Simulation summary

Crystal	Space group	Theory	Wavenumber of the lowest-lying optical phonon at the Brillouin zone centre (negative if imaginary) [1/cm]
Al₂Co	P3̄m1	SevenNet-l3i5 (machine-learned potential)	-66.45